First-principles data

crystal & symmetry & system & functional & remark & E$_{form}$ [eV] \\
\hline
Mg2SiGeO6 & P1 & neutral Mg vacancy (4-fold site), 30-atom cell, from the pure elements & rev-vdW-DF2 & doubtful: it includes the strain energy of another functional's geometry & 5.19 \\
S$_3$SeTaW & Pm & neutral H$_{\mathrm{i}}$, vs. pure elements, 24 atoms/cell & rVV10 & - & -0.17 \\